First-principles data

Crystal & Space group & Case & Theory & Result \\
\hline
InGa4AlSb6 & P3m1 & -4.5% uniaxial strain along [11-20], other dimensions held & SOGGA & energy relative to the unstrained structure 18.59 meV/atom; uniaxial stress (tension positive) -4.648 GPa \\
LuSc$_{3}$S$_{4}$F$_{4}$ & I4mm & (110) in-plane biaxial strain of +0.75% & r2SCAN meta-GGA & energy relative to the unstrained structure 0.971 meV/atom; half-trace of the in-plane stress tensor (compression negative) 1.429 GPa \\
ordered CdSe$_{0.5}$Te$_{0.5}$ & R3m & +2% uniaxial strain parallel to [0001] & bond-order (force field) & energy relative to the unstrained structure 1.935 meV/atom; uniaxial stress (tension positive) 1.064 GPa \\
chalcopyrite ZnGeSb$_{2}$ & - & (001) in-plane biaxial strain of -3% & PET-OMAD-S (machine-learned potential) & energy relative to the unstrained structure 11.25 meV/atom; half-trace of the in-plane stress tensor (compression negative) -2.205 GPa \\